DFT results

Compound, Space group, Functional, Remark, Mean Fermi velocity [10⁵ m/s]
PtTe2, #164, DFT (LDA), doubtful, 5.453